First-principles data

| Compound | Space group | Case | Functional | Remark | Total magnetization of the cell [μ_B] | Largest local spin magnetic moment μ_spin [μ_B] |
|---|---|---|---|---|---|---|
| trigonal BaHfV2O8 | P-3m1 | W incorporated on the vanadium sublattice, 1-in-6 replacement | GGA-PBEsol | doubtful: the moment doesn't fit the electron count, so bands are partly filled on this k-mesh | 0.560 | 0.080 |